rev-vdW-DF2 run on a parallel bilayer of WSi2N4 midway between AbBcBbA BcCaCcB and AbBcBbA CaAbAaC stacking, under a vertical pressure of 2 GPa, sites lettered from the bottom, anions in capitals (remark: not checked against measurements) finished: energy (enthalpy) relative to AbBcBbA BcCaCcB stacking = 18.83 meV per unit cell, interlayer spacing between the facing atomic planes = 2.907 Å